{"compound": "SrEu2NpO6", "space_group": "C2/m", "method": "DFT-r2SCAN", "G [GPa]": 38.5, "tensile modulus [GPa]": 102, "Poisson's ratio ν": 0.32, "crystallographic density Dx [g/cm³]": 7.47, "inverse volume compressibility [GPa]": 91.6, "universal anisotropy": 1.3}
{"compound": "FePtCu", "space_group": "P2_1/m", "method": "DFT-r2SCAN", "slope of ln(magnetic moment) vs. ln(volume)": 0.47, "inverse volume compressibility [GPa]": 185}
{"compound": "Na2SrZnSb2", "space_group": "Pmc2_1", "method": "r²SCAN+rVV10", "me* along a [m₀]": 0.096, "electron m* (∥ c) [m₀]": 0.11, "electron effective mass along the b axis [m₀]": 0.17}
{"compound": "ZrCu7Ga5", "space_group": "Imm2", "method": "DFT-r2SCAN", "L* value": 79, "redness (a*)": 5, "CIELAB b* (+ yellow, − blue)": 2, "chroma C*": 5}
{"compound": "Sc3WMn8", "space_group": "P1", "method": "DFT-r2SCAN", "DOS at EF [per eV per atom]": 0.77}
{"compound": "C8H12Cd2O11", "space_group": "P-1", "method": "r²SCAN+rVV10", "stiffness coefficient c24 [GPa]": -18.0, "stiffness coefficient c25 [GPa]": 0.4, "stiffness coefficient c26 [GPa]": -13.0, "stiffness coefficient c34 [GPa]": -4.3, "stiffness coefficient c35 [GPa]": -5.1, "stiffness coefficient c36 [GPa]": -4.1}
{"compound": "TlMn2In2Cl7", "space_group": "C2/m", "method": "DFT-HSE06", "magnitude of the largest Mn magnetic moment within atomic spheres [Bohr magnetons]": 4.43}
{"compound": "Ca6Mg2N", "space_group": "Fm-3m", "method": "DFT-r2SCAN", "remark": "metallic, and in good metals electrons carry most of the heat", "Pugh's ductility index (B/G)": 1.90, "vl [km/s]": 5.13, "S-wave velocity VS [km/s]": 2.85, "vm [km/s]": 3.17, "Debye temperature TD [K]": 303, "minimum phonon thermal conductivity [W/(m K)]": 0.62}